First-principles data

1. a-InGaZnO4 at a low density of 5.53 g/cm³, O atom (bonded to 1 In, 1 Ga and 1 Zn; 3.24 Å from the defect) at interstitial H (charge -1; as a hydroxyl; nearest metals Ga at 2.4 Å, Ga at 2.5 Å, Zn at 2.5 Å, Zn at 2.7 Å and In at 2.9 Å): HSE06 on r2SCAN geometries (remark: such values missed their lab check; a learned potential made the glass; metals trap two of the electrons, and in HSE06 such forms are almost never as stable as charge +1; includes a lasting rearrangement of the glass) oxygen-17 quadrupolar coupling C_Q 5.30 MHz